SrGaAlS4 [P4/nbm], Hg substituting for Al, 1 in 4
functional: r2SCAN
ΔE_sub: 4.76 eV

Zr2TiGa2 [P4/mbm], (100) surface, 3.5 Å film
functional: BEEF-vdW
DOS near E_F (about ±0.2 eV): 1.363 states/eV per atom
spin polarization around the Fermi energy: 21.46 %
maximum spin magnetic moment on a single atom: 1.406 μ_B

CuTiW [P4/nmm], (100) facet, 6.3 Å thick layer
functional: r2SCAN
average nearest-neighbor distance: 2.539 angstrom
extent of the slab's atomic coordinates along the surface normal: 4.653 angstrom
minimum distance between any two atoms: 2.485 angstrom

Ge4Si [C2/m], (100) surface, 17.2 Å film, hydrogen-capped
functional: PBEsol
ionisation energy: 4.42 eV

BaNiO4Pd [Imma], La_Ba defect, 1-in-4 replacement
functional: HSE06
remark: doubtful: the moment doesn't fit the electron count, so bands are partly filled on this k-mesh
computed largest E_g near the Fermi energy: 0.235 eV
computed highest occupied to lowest unoccupied eigenvalue gap: 0.000 eV
total magnetization of the cell: 8 μ_B
maximum spin magnetic moment on a single atom: 1.699 μ_B

OsTe2 [Pnnm], (010) surface, 12.8 Å film
functional: N12
E_vac − E_CBM: 4.37 eV

ordered Ta0.5Nb0.5C [I4_1/amd], (001) facet, 6.7 Å thick layer
functional: PBEsol+DMFT
max. long-lived d moment (PM state): 0.086 μ_B
largest instantaneous d-shell magnetic moment: 1.654 μ_B
quasiparticle mass enhancement: 1.029

CoNi4Si10 [I4/m]
functional: SevenNet-l3i5 (machine-learned potential)
VRH shear modulus G: 23.93 GPa
Young's modulus (Voigt–Reuss–Hill average): 68.48 GPa
C11: 190.9 GPa
C12: 149.3 GPa
C13: 154.9 GPa
C33: 184.9 GPa

B2 CuGd, (110) facet, 9.7 Å thick layer
functional: HSE06
magnetic moment per atom: 3.75 μ_B/atom

Ba2Nb2O7 [C2/m], (110) facet, 6.2 Å thick layer
functional: PBEsol
specific surface energy: 0.46 J m⁻²

Mg4Sn3Zn [P4/mmm]
functional: PET-OMAD-S (machine-learned potential)
C44: 10.48 GPa
Poisson's ratio ν_H in the Hill approximation: 0.378
longitudinal sound speed in the polycrystalline material: 3.614 km/s
aggregate shear-wave velocity V_S: 1.601 km/s
elastic Debye temperature θ_D: 193.0 K

CuAl2-type iron digermanide, Co_Ge defect, 1-in-16 replacement
functional: PBEsol+DMFT
max. long-lived d moment (PM state): 1.040 μ_B
largest instantaneous d-shell magnetic moment: 1.926 μ_B

PbS5Sr4 [I4/m]
functional: HSE06
computed electronic band gap: 3.13 eV

AuPt [P4/nmm], neutral Pt_Au defect, platinum-rich, 36 atoms/cell
functional: SG4
remark: doubtful: it includes the strain energy of another functional's geometry
formation energy: 0.29 eV

Ga6P5Sb [Cm], (010) facet, 5.9 Å thick layer
functional: r2SCAN+rVV10
specific surface energy: 1.11 J m⁻²

Ir2SbY5 [Fmmm], neutral V_Y defect (3-fold site), supercell of 32 atoms
functional: HSE06
DOS near E_F (about ±0.4 eV): 0.655 states/eV per atom

MoRhZr2 [P4/mmm], neutral V_Rh defect, 32-atom supercell, elemental reference states
functional: HSE06
remark: doubtful: it includes the strain energy of another functional's geometry
formation energy: 2.77 eV

PtS8Sn2Ti [P-3m1]
functional: LAK
computed largest E_g near the Fermi energy: 0.720 eV
computed highest occupied to lowest unoccupied eigenvalue gap: 0.720 eV

HfPd4Pt3 [Immm], (010) facet, 9.9 Å thick layer
functional: r2SCAN+SOC
DOS near E_F (about ±0.2 eV): 0.788 states/eV per atom

NbCoNiAl [F-43m]
functional: HISS
DOS near E_F (about ±0.4 eV): 0.371 states/eV per atom
spin polarization around the Fermi energy: -3.28 %
maximum spin magnetic moment on a single atom: 1.810 μ_B

In6P5Sb [P3m1], neutral V_In defect (site 4 of 6), 36-atom supercell, elemental reference states
functional: SevenNet-l3i5 (machine-learned potential)
formation energy: 3.30 eV

InNa2O4Rh [P2/m], Cd_In defect, 1-in-4 replacement
functional: r2SCAN+D3(BJ)-ATM
computed largest E_g near the Fermi energy: 1.350 eV
computed highest occupied to lowest unoccupied eigenvalue gap: 0.000 eV

As5Ga4In2Sb [C2], Te_As defect (site 1 of 3), 1-in-10 replacement
functional: LDA
remark: doubtful: it includes the strain energy of another functional's geometry
ΔE_sub: 0.44 eV

Ba2N3V [Cmce], P_N defect (site 2 of 3), 1-in-12 replacement
functional: HSE06
computed largest E_g near the Fermi energy: 2.106 eV
computed highest occupied to lowest unoccupied eigenvalue gap: 2.106 eV

Co5Mn [P4/mmm], (101) facet, 7.1 Å thick layer
functional: LDA
remark: doubtful
work function φ: 4.60 eV

CaPdIn4 [P21/m], neutral In vacancy (next to 6 In), 24-atom cell
functional: r2SCAN
DOS near E_F (about ±0.4 eV): 0.391 states/eV per atom

Pb7S2Se2Te3 [P-1]
functional: HSE06
computed smallest valence-to-conduction band gap at the same k-point: 0.854 eV

Fe6Co2N [I4/mmm]
functional: MACE-MPA-0 (machine-learned potential)
VRH shear modulus G: 96.85 GPa
Young's modulus (Voigt–Reuss–Hill average): 255.4 GPa
C11: 297.6 GPa
C12: 179.0 GPa
C13: 208.7 GPa
C33: 344.8 GPa

AsBaO5Sc [C2/c], neutral Ba_i defect, 32-atom supercell, elemental reference states
functional: vdW-DF
remark: doubtful: it includes the strain energy of another functional's geometry
formation energy: 0.64 eV

Br2ISc [C2/m], free-standing 2D crystal, 1L
functional: optPBE-vdW
remark: doubtful: it includes the strain energy of another functional's geometry
formation energy per atom: -1.84 eV atom⁻¹

AsFLaRh [P4/nmm]
functional: PBEsol
bulk modulus K: 123 GPa

Zr3Ru4Ga [R-3m], neutral Zr vacancy (14-fold site), 32-atom cell, from the pure elements
functional: PET-MAD-S 1.6 (machine-learned potential)
formation energy: 5.03 eV